First-principles data

Sc4Pb5Ge3 (space group Cm) by PBEsol => density of states within about 0.4 eV of the Fermi level 0.539 states/eV per atom, shear modulus (Hill average) 32.30 GPa, Young's modulus (Hill average) 83.68 GPa, highest zone-centre vibration of the computed cell 224.8 cm⁻¹, energy of mixing from ScGe2 and ScPb2 in the Cmcm structure 83.37 meV/atom, Poisson's ratio (Hill average) 0.295